{"formula": "gallium arsenide", "case": "vacant As site complexed with Ga-site Mg (Va(As)–Mg(Ga)), global-minimum configuration found for each charge state", "xc": "r2SCAN", "relaxation volume for q = -1, EF at the VBM [Å^3]": -17.1, "charge-state -1 relaxation volume, Fermi level pinned to the conduction band edge [Å^3]": -34.8, "biaxial strain coefficient of the defect formation energy ((001) plane, tensile positive), lowest value over all orientations, charge state -1, Fermi energy at the valence-band edge [meV/%]": 60, "largest (most positive) strain derivative of the formation energy among defect orientations, (001) biaxial tension, charge state -1, Fermi level at the valence band maximum [meV/%]": 146, "dE_f/dε for uniaxial stress ∥ [110] (ε > 0 in tension, q = -1, EF = E_VBM, min. over orientations) [meV/%]": 2, "max. dE_f/dε over orientations (uniaxial stress ∥ [110], tensile ε > 0, q = -1, EF = E_VBM) [meV/%]": 84}
{"formula": "wurtzite beryllium oxide", "sg": "P6₃mc, No. 186", "case": "vacant Be site complexed with a vacant Be site (Va(Be)–Va(Be)), global-minimum configuration found for each charge state", "xc": "HSEsol", "remark": "the spin is unsure; not checked against measurements", "relaxation volume for q = -1, EF at the VBM [Å^3]": 4.5, "charge-state -1 relaxation volume, Fermi level pinned to the conduction band edge [Å^3]": -3.4, "strain derivative of the defect formation energy, dE_f/dε, for biaxial tension in the (001) plane, q = -1, EF at the VBM [meV/%]": -175, "dE_f/dε for uniaxial stress ∥ [100] (ε > 0 in tension, q = -1, EF = E_VBM, min. over orientations) [meV/%]": -70, "max. dE_f/dε over orientations (uniaxial stress ∥ [100], tensile ε > 0, q = -1, EF = E_VBM) [meV/%]": -59}
{"formula": "aluminum nitride", "case": "Al-site Hf complexed with Al-site Hf (Hf(Al)–Hf(Al)), global-minimum configuration found for each charge state", "xc": "r2SCAN", "remark": "not checked against measurements", "relaxation volume for q = +1, EF at the VBM [Å^3]": 17.2, "charge-state +1 relaxation volume, Fermi level pinned to the conduction band edge [Å^3]": 24.0, "strain derivative of the defect formation energy, dE_f/dε, for biaxial tension in the (001) plane, q = +1, EF at the VBM [meV/%]": -286, "dE_f/dε for uniaxial stress ∥ [100] (ε > 0 in tension, q = +1, EF = E_VBM, min. over orientations) [meV/%]": -111, "max. dE_f/dε over orientations (uniaxial stress ∥ [100], tensile ε > 0, q = +1, EF = E_VBM) [meV/%]": -85}
{"formula": "diamond-cubic Ge", "sg": "Fd-3m", "case": "S on Ge's site next to a vacancy of Ge, in its lowest form at each charge", "xc": "DD-r2SCAN", "remark": "the spin is unsure", "Ω_rel at q = 0 [Å^3]": -15.0, "slope of the defect formation energy versus biaxial strain in the (001) plane (tensile positive) for charge state 0 [meV/%]": 90, "minimum ∂E_form/∂ε over orientations, uniaxial tension along [110] with lateral relaxation, charge state 0 [meV/%]": 3, "highest slope of formation energy vs. tensile strain among defect orientations, uniaxial stress along [110], charge 0 [meV/%]": 85}
{"formula": "rhombohedral perovskite lanthanum aluminate", "case": "La-site Sr (Sr(La)), global-minimum configuration found for each charge state", "xc": "r2SCAN", "remark": "rough, as the host's stress is far from linear; not checked against measurements", "relaxation volume for q = -1, EF at the VBM [Å^3]": 0.1, "charge-state -1 relaxation volume, Fermi level pinned to the conduction band edge [Å^3]": 1.0, "strain derivative of the defect formation energy, dE_f/dε, for biaxial tension in the (001) plane, q = -1, EF at the VBM [meV/%]": 12, "strain coefficient of the formation energy for uniaxial stress along [100], tension positive, charge state q = -1, EF = VBM [meV/%]": 3}
{"formula": "beta-Ga2O3", "sg": "C2/m", "case": "C on O's site next to Hf on Ga's site, in its lowest form at each charge", "xc": "HSE06", "remark": "the pair may not be bound; not checked against measurements", "relaxation volume for q = +1, EF at the VBM [Å^3]": 11.8, "charge-state +1 relaxation volume, Fermi level pinned to the conduction band edge [Å^3]": 19.2, "strain derivative of the defect formation energy, dE_f/dε, for biaxial tension in the (001) plane, q = +1, EF at the VBM [meV/%]": -364, "strain coefficient of the formation energy for uniaxial stress along [100], tension positive, charge state q = +1, EF = VBM [meV/%]": -137}
{"formula": "hexagonal lanthanum oxide", "case": "vacant O site complexed with O-site F (Va(O)–F(O)), global-minimum configuration found for each charge state", "xc": "r2SCAN", "remark": "not checked against measurements", "relaxation volume for q = -1, EF at the VBM [Å^3]": 4.9, "charge-state -1 relaxation volume, Fermi level pinned to the conduction band edge [Å^3]": 4.6}
{"formula": "hexagonal germanium dioxide", "case": "Ge-site Y complexed with Ge-site P (Y(Ge)–P(Ge)), global-minimum configuration found for each charge state", "xc": "HSE06", "remark": "not checked against measurements", "Ω_rel at q = 0 [Å^3]": 18.3, "slope of the defect formation energy versus biaxial strain in the (001) plane (tensile positive) for charge state 0 [meV/%]": -70, "minimum ∂E_form/∂ε over orientations, uniaxial tension along [100] with lateral relaxation, charge state 0 [meV/%]": -64, "highest slope of formation energy vs. tensile strain among defect orientations, uniaxial stress along [100], charge 0 [meV/%]": 41}
{"formula": "quartz (silica)", "sg": "P3₂21, No. 154", "case": "interstitial H atom complexed with a vacant Si site (Hᵢ–Va(Si)), global-minimum configuration found for each charge state", "xc": "r2SCAN", "remark": "depends on the cell's size; not checked against measurements", "relaxation volume for q = +1, EF at the VBM [Å^3]": -1.0, "charge-state +1 relaxation volume, Fermi level pinned to the conduction band edge [Å^3]": 13.9}
{"formula": "zinc oxide", "case": "O-site S complexed with O-site S (S(O)–S(O)), global-minimum configuration found for each charge state", "xc": "DD-r2SCAN", "remark": "the pair may not be bound; not checked against measurements", "Ω_rel at q = 0 [Å^3]": 24.1, "slope of the defect formation energy versus biaxial strain in the (001) plane (tensile positive) for charge state 0 [meV/%]": -218, "formation energy change per unit tensile strain under [100] uniaxial stress, defect charge 0 [meV/%]": -60}
{"formula": "alpha-alumina", "case": "Al-site Si complexed with Al-site Ga (Si(Al)–Ga(Al)), global-minimum configuration found for each charge state", "xc": "DD-r2SCAN", "remark": "not checked against measurements", "relaxation volume for q = +1, EF at the VBM [Å^3]": 0.1, "charge-state +1 relaxation volume, Fermi level pinned to the conduction band edge [Å^3]": 8.2, "strain derivative of the defect formation energy, dE_f/dε, for biaxial tension in the (001) plane, q = +1, EF at the VBM [meV/%]": 79, "dE_f/dε for uniaxial stress ∥ [100] (ε > 0 in tension, q = +1, EF = E_VBM, min. over orientations) [meV/%]": 25, "max. dE_f/dε over orientations (uniaxial stress ∥ [100], tensile ε > 0, q = +1, EF = E_VBM) [meV/%]": 32}
{"formula": "4H-silicon carbide", "case": "Si on the C site complexed with Si-site Ga (Si(C)–Ga(Si)), global-minimum configuration found for each charge state", "xc": "r2SCAN", "remark": "the pair may not be bound; not checked against measurements", "relaxation volume for q = -1, EF at the VBM [Å^3]": 19.5, "charge-state -1 relaxation volume, Fermi level pinned to the conduction band edge [Å^3]": 19.1, "strain derivative of the defect formation energy, dE_f/dε, for biaxial tension in the (001) plane, q = -1, EF at the VBM [meV/%]": -459, "dE_f/dε for uniaxial stress ∥ [100] (ε > 0 in tension, q = -1, EF = E_VBM, min. over orientations) [meV/%]": -197, "max. dE_f/dε over orientations (uniaxial stress ∥ [100], tensile ε > 0, q = -1, EF = E_VBM) [meV/%]": -177}
{"formula": "zircon-type hafnium silicate", "case": "interstitial Mn atom (Mnᵢ), minimum-energy geometry along the jump path", "xc": "PBEsol", "remark": "not checked against measurements", "relaxation volume for q = +3, EF at the VBM [Å^3]": 10.9, "charge-state +3 relaxation volume, Fermi level pinned to the conduction band edge [Å^3]": 21.9}
{"formula": "titanium", "sg": "P6₃/mmc, No. 194", "case": "bound vacancy–chlorine pair, Cl at a site neighboring 5 Ti", "xc": "r2SCAN", "remark": "rough, from a coarse k-mesh", "relaxation volume [Å^3]": 8.4}
{"formula": "gallium nitride", "case": "Ga-site Si complexed with Ga-site Li (Si(Ga)–Li(Ga)), global-minimum configuration found for each charge state", "xc": "r2SCAN", "remark": "not checked against measurements", "relaxation volume for q = -1, EF at the VBM [Å^3]": -4.7, "charge-state -1 relaxation volume, Fermi level pinned to the conduction band edge [Å^3]": -10.5, "strain derivative of the defect formation energy, dE_f/dε, for biaxial tension in the (001) plane, q = -1, EF at the VBM [meV/%]": 117, "dE_f/dε for uniaxial stress ∥ [100] (ε > 0 in tension, q = -1, EF = E_VBM, min. over orientations) [meV/%]": 39, "max. dE_f/dε over orientations (uniaxial stress ∥ [100], tensile ε > 0, q = -1, EF = E_VBM) [meV/%]": 40}
{"formula": "monoclinic hafnium oxide", "case": "interstitial H atom complexed with Hf-site Sc (Hᵢ–Sc(Hf)), global-minimum configuration found for each charge state", "xc": "HSE06", "remark": "the pair may not be bound; not checked against measurements", "relaxation volume for q = -2, EF at the VBM [Å^3]": 4.4, "charge-state -2 relaxation volume, Fermi level pinned to the conduction band edge [Å^3]": 4.3, "strain derivative of the defect formation energy, dE_f/dε, for biaxial tension in the (001) plane, q = -2, EF at the VBM [meV/%]": -142, "strain coefficient of the formation energy for uniaxial stress along [100], tension positive, charge state q = -2, EF = VBM [meV/%]": -131}